{"formula": "santarosaite (copper metaborate)", "xc": "r²SCAN+U", "remark": "the magnetic order is undecided", "magnetic moment per atom [μ_B/atom]": 0.10}
{"formula": "Ca3Ni8In4", "sg": "P63mc, #186", "xc": "DFT (PBEsol)", "magnetic moment per atom [μ_B/atom]": 0.00}
{"formula": "Sc5GeTe5", "sg": "C2/m, #12", "xc": "r²SCAN+rVV10", "magnetic moment per atom [μ_B/atom]": 0.00}
{"formula": "CrUO4 (chromium uranate)", "sg": "Pbcn, #60", "xc": "r²SCAN+U", "magnetic moment per atom [μ_B/atom]": 0.67}
{"formula": "Y2B4C", "sg": "Pbam", "xc": "r2SCAN meta-GGA", "magnetic moment per atom [μ_B/atom]": 0.00}
{"formula": "Sr7CrZr8(BO3)16", "sg": "P-1, #2", "xc": "r²SCAN0", "remark": "the magnetic order is undecided", "magnetic moment per atom [μ_B/atom]": 0.05}
{"formula": "Li2CdCl4", "sg": "Imma, #74", "xc": "r²SCAN+rVV10", "magnetic moment per atom [μ_B/atom]": 0.00}
{"formula": "Nb2W3Mo2", "sg": "I4/mmm, #139", "xc": "r2SCAN meta-GGA", "magnetic moment per atom [μ_B/atom]": 0.00}
{"formula": "Sc2AuZn16", "sg": "R3m, #160", "xc": "r2SCAN meta-GGA", "magnetic moment per atom [μ_B/atom]": 0.00}
{"formula": "Li4BaMg2", "sg": "Cmmm, #65", "xc": "r²SCAN+rVV10", "magnetic moment per atom [μ_B/atom]": 0.00}
{"formula": "Lu6WO12", "sg": "R-3, #148", "xc": "r2SCAN meta-GGA", "magnetic moment per atom [μ_B/atom]": 0.00}
{"formula": "Th5As4Se", "sg": "Immm, #71", "xc": "r²SCAN+rVV10", "magnetic moment per atom [μ_B/atom]": 0.00}
{"formula": "HoScTe", "sg": "P4/nmm, #129", "xc": "r²SCAN+rVV10", "remark": "4f moments left out; the magnetic order is undecided", "magnetic moment per atom [μ_B/atom]": 0.00}
{"formula": "cryolite-type sodium hexafluoroyttrate", "xc": "r²SCAN+rVV10", "magnetic moment per atom [μ_B/atom]": 0.00}
{"formula": "ZnTi4N3", "sg": "P63/mmc, #194", "xc": "r²SCANh", "magnetic moment per atom [μ_B/atom]": 0.00}
{"formula": "MnVO4", "sg": "Imma", "xc": "r²SCAN+U", "magnetic moment per atom [μ_B/atom]": 0.00}
{"formula": "Y6UO12", "sg": "R-3, #148", "xc": "r²SCAN+rVV10", "magnetic moment per atom [μ_B/atom]": 0.00}
{"formula": "Ba2P2S6 (barium hexathiohypodiphosphate)", "sg": "P21/c, #14", "xc": "r2SCAN meta-GGA", "magnetic moment per atom [μ_B/atom]": 0.00}
{"formula": "TaVSi4", "sg": "P2", "xc": "r2SCAN meta-GGA", "magnetic moment per atom [μ_B/atom]": 0.00}
{"formula": "Mg3Si4O10(O2)", "sg": "Cc, #9", "xc": "r²SCAN+rVV10", "magnetic moment per atom [μ_B/atom]": 0.00}
{"formula": "Cu2Nb3Se6", "sg": "Cmc21", "xc": "r²SCAN+rVV10", "magnetic moment per atom [μ_B/atom]": 0.00}
{"formula": "BaSr3Zr4O12", "sg": "Pm, #6", "xc": "r2SCAN meta-GGA", "magnetic moment per atom [μ_B/atom]": 0.00}
{"formula": "Lu24Cu7CoO48", "sg": "P-1, #2", "xc": "r²SCAN+U", "remark": "the magnetic order is undecided", "magnetic moment per atom [μ_B/atom]": 0.03}
{"formula": "Cr3GaC2", "sg": "P63/mmc, #194", "xc": "DFT (PBEsol)", "magnetic moment per atom [μ_B/atom]": 0.25}